Calculated properties

According to r2SCAN on r2SCAN+rVV10 geometries, one Ar atom in low-density amorphous SiO2 network (at one cell's bottleneck, in a ring of 9 Si and 9 O atoms, centred 2.61 Å from the nearest atom of the undisturbed glass, closest contact Ar to O 2.83 Å) (remark: not checked against measurements; the glass is a bond-switching model) has an energy barrier for permeation from the gas phase to the highest saddle point on the most favourable path through the glass of 0.25 eV and an Ea for diffusion (highest transition state on the easiest route through the glass vs. the most stable site) of 0.33 eV.

At the r2SCAN+rVV10 level, one Cl2 molecule in Si4O5N2 in the amorphous state (at one cell's bottleneck, in a ring of 6 Si, 1 N and 5 O atoms, centred 1.95 Å from the nearest atom of the undisturbed glass, closest contact Cl to O 2.65 Å) (remark: not checked against measurements; a learned potential made the glass; for the intact gas, which may also react with the glass) shows an energy barrier for permeation from the gas phase to the highest saddle point on the most favourable path through the glass of 2.51 eV, an Ea for diffusion (highest transition state on the easiest route through the glass vs. the most stable site) of 3.02 eV and a zero-point vibrational energy correction to the permeation barrier height of 0.05 eV.

At the rev-vdW-DF2 on r2SCAN+rVV10 geometries level, one Ne atom in organosilicate glass (SiCOH) with two methyl groups to three Si (modelled as Si27C18O45H54) (remark: not checked against measurements; the glass is a bond-switching model; in some cells a lower path may be missing, or the top is approximate, as no saddle converged) shows an energy barrier for permeation from the gas phase to the highest saddle point on the most favourable path through the glass, median across 5 simulation cells of 0.11 eV and a diffusion energy barrier ΔE_diff (top of the easiest pathway through the glass, with the lowest-energy site as zero), median value for 5 cells of 0.22 eV.